Compound	Space group	Case	Method	Remark	Result	experiment
Ni4AgCuSn2	P4/mmm	biaxial ε_∥ = -1%, (100) plane	PBE	-	density of states within about 0.2 eV of the Fermi level 0.586 states/eV per atom; energy relative to the unstrained cell 2.065 meV/atom; mean in-plane stress, positive in tension -2.367 GPa	-
B2 CoAl	Pm-3m	-	PBE	-	density of states within about 0.2 eV of the Fermi level 0.430 states/eV per atom; mean Fermi velocity 2.836 10⁵ m/s	-
Ga4C	P-43m	2 GPa	r²SCAN	-	density of states within about 0.2 eV of the Fermi level 0.306 states/eV per atom	-
PtFe	Pm-3m	with the lattice vectors of CoFe	PBE	-	density of states within about 0.2 eV of the Fermi level 1.323 states/eV per atom; mean Fermi velocity 3.711 10⁵ m/s; spin polarisation near the Fermi level -45.91 %; largest spin moment on one atom 2.448 μB	unstrained PtFe (CuAuI type, P4/mmm): ordered moment = 2.8 μB (for Fe, 300 K, ordered, moment parallel to c, neutron diffraction)
TaNb3C2N2	I4/mmm	-1.5% equibiaxial strain in (001), other strain components zero	PBEsol	-	density of states within about 0.2 eV of the Fermi level 0.388 states/eV per atom; energy relative to the unstrained cell 13.81 meV/atom; mean in-plane stress, positive in tension -14.33 GPa	-
NbMoS4	P-6m2	-	r2SCAN+rVV10	-	density of states within about 0.2 eV of the Fermi level 0.415 states/eV per atom	-
hexagonal ReB2	P63/mmc	+2% uniaxial strain along [1-100], other dimensions held	LDA	-	density of states within about 0.2 eV of the Fermi level 0.214 states/eV per atom	-
TaNb2B2	P4/mbm	+3% biaxial strain in the (001) plane	PBE	-	density of states within about 0.2 eV of the Fermi level 0.326 states/eV per atom; energy relative to the unstrained cell 35.66 meV/atom; mean in-plane stress, positive in tension 14.27 GPa	-
MoSi2C3	P3m1	-	TPSS	-	density of states within about 0.2 eV of the Fermi level 0.261 states/eV per atom	-
L12 PdCu3	Pm-3m	started as Pm-3m	LDA	-	density of states within about 0.2 eV of the Fermi level 0.343 states/eV per atom	-
GaNbTe2	P-3m1	with the lattice vectors of ScNbTe2	PBE	-	density of states within about 0.2 eV of the Fermi level 0.399 states/eV per atom; mean Fermi velocity 3.925 10⁵ m/s	-
VMnAg5	Cm	sheared by +2.25% between the [010] and [001] axes	PBE	not the ground state	density of states within about 0.2 eV of the Fermi level 0.753 states/eV per atom; spin polarisation near the Fermi level 48.45 %; largest spin moment on one atom 4.117 μB	-
HfTi3Si4	Pmmm	-	PBEsol	-	density of states within about 0.2 eV of the Fermi level 0.539 states/eV per atom	-
NbPtS2Se2	C2/m	-	r2SCAN+rVV10	-	density of states within about 0.2 eV of the Fermi level 0.530 states/eV per atom	-
Nb	-	-	PBEsol	-	density of states within about 0.2 eV of the Fermi level 1.488 states/eV per atom; mean Fermi velocity 5.719 10⁵ m/s	-
Mn2CoPd	P4/mmm	uniaxially strained by +2% along [001], zero transverse strain	LDA	-	density of states within about 0.2 eV of the Fermi level 0.667 states/eV per atom; mean Fermi velocity 3.041 10⁵ m/s; spin polarisation near the Fermi level 40.05 %; largest spin moment on one atom 3.408 μB	-
In2Al2PAs3	R3m	biaxial ε_∥ = -0.8%, (11-20) plane	r²SCAN	-	density of states within about 0.2 eV of the Fermi level 0.415 states/eV per atom; energy relative to the unstrained cell 0.827 meV/atom; mean in-plane stress, positive in tension -0.920 GPa	-
CrFeZn2	P4/mmm	-	WC	not the ground state	density of states within about 0.2 eV of the Fermi level 0.764 states/eV per atom; mean Fermi velocity 2.381 10⁵ m/s; spin polarisation near the Fermi level -28.27 %; largest spin moment on one atom 2.778 μB	-
BiAlPAs	R3m	-	PBEsol	-	density of states within about 0.2 eV of the Fermi level 0.282 states/eV per atom	-
HfZrW2Nb2	Imm2	on the lattice of HfZrW2Mo2	PBEsol	-	density of states within about 0.2 eV of the Fermi level 0.825 states/eV per atom	-
HfW2TiSi4	Pm	biaxial ε_∥ = -0.5%, (001) plane	PBE	-	density of states within about 0.2 eV of the Fermi level 0.360 states/eV per atom	-
NiV2S4	C2/m	-	LDA	-	density of states within about 0.2 eV of the Fermi level 0.791 states/eV per atom	-
BAlAsSb	Pmm2	with the lattice vectors of BAlPSb	PBE	-	density of states within about 0.2 eV of the Fermi level 0.247 states/eV per atom; mean Fermi velocity 5.216 10⁵ m/s	-
WVS4	P-6m2	-3% biaxial strain in the (0001) plane	LDA (VWN)	-	density of states within about 0.2 eV of the Fermi level 0.477 states/eV per atom; largest spin moment on one atom 0.000 μB	-
TaNbAsP	Imm2	+0.8% axial strain in the [010] direction	r²SCAN	-	density of states within about 0.2 eV of the Fermi level 0.135 states/eV per atom; energy relative to the unstrained cell 0.747 meV/atom; uniaxial stress, positive in tension 1.813 GPa	-
Li2F3	R-3c	-	r²SCAN	-	density of states within about 0.2 eV of the Fermi level 1.225 states/eV per atom	-
TaSe2	R-3m	-	LDA (VWN)+SOC	-	density of states within about 0.2 eV of the Fermi level 0.547 states/eV per atom; mean Fermi velocity 5.083 10⁵ m/s	-
WTaSe2Te2	P-6m2	-0.8% axial strain in the [1-100] direction	optB86b-vdW	-	density of states within about 0.2 eV of the Fermi level 0.562 states/eV per atom; energy relative to the unstrained cell 0.636 meV/atom; uniaxial stress, positive in tension -1.044 GPa	-
LaPt4In	F-43m	-	r²SCAN	-	density of states within about 0.2 eV of the Fermi level 0.430 states/eV per atom	-
TaW2MoN4	Amm2	-	MS2	-	density of states within about 0.2 eV of the Fermi level 0.426 states/eV per atom	-
Mo4FeCoB4	P4/m	biaxial ε_∥ = -2%, (110) plane	revPBE	-	density of states within about 0.2 eV of the Fermi level 0.549 states/eV per atom; spin polarisation near the Fermi level -12.16 %; largest spin moment on one atom 1.837 μB	-
WMoC	P3m1	-3% axial strain in the [1-100] direction	MS2	-	density of states within about 0.2 eV of the Fermi level 0.480 states/eV per atom; mean Fermi velocity 6.587 10⁵ m/s	-